We ran DFT-r2SCAN on V8N [P42/mnm] and found that its colour CIELAB (L*) is 78, its colour CIELAB (a*) is 2, its colour CIELAB (b*) is 0.00 and its colour CIELAB (C*) is 2.

We ran DFT-HSE06 on CsMo3I3Cl4 [P-31c] and found that its calculated least direct gap is 3.51 eV, its calculated band gap with spin-orbit coupling is 3.30 eV and its calculated least direct gap with spin-orbit coupling is 3.30 eV.

We ran r2SCAN+U on Sr4MnF10 [I4/m] and found that its quadrupole coupling size (Mn) is 0.266 MHz and its highest NQR line (Mn) is 0.080 MHz.

We ran r2SCAN+U on NaPu(CO3)2 [Pmc2_1] and found that its largest spin moment within a sphere is 4.54 μB and its best other order less best altermagnet is -0.7 meV per magnetic atom.

When ScHf2ZrP4 [P2/m] is calculated with DFT-r2SCAN, the permittivity at 633 nm (ε1) is 1.5 and the permittivity at 633 nm (ε2) is 8.0.

When CaScSn2 [Amm2] is calculated with DFT-r2SCAN, the mean Bader charge (Ca) is 1.32 e, the mean Bader charge (Sc) is 1.44 e and the mean Bader charge (Sn) is -1.38 e.

We ran r2SCAN+U+rVV10 shifted to the HSE06 gap on Na2NiCl5 [P2_1/m] and found that its refractive index at long wavelengths is 2.04, its electronic permittivity is 4.17, its refractive index at 589 nm is 1.79, its birefringence at long wavelengths is 0.513, its birefringence at 589 nm is 0.200 and its onset of direct absorption at 1 per μm is 1.59 eV.

When AsF5 [P63/mmc] is calculated with r2SCAN+rVV10 shifted to the HSE06 gap, the onset of direct absorption at 1 per μm is 8.21 eV, the calculated onset above band gap is 0.60 eV, the onset of direct absorption at 10 per μm is 8.45 eV, the direct absorption at 589 nm is 0.00 per μm and the efficiency of an ideal solar cell 0.5 μm thick by direct absorption is 0.0 %.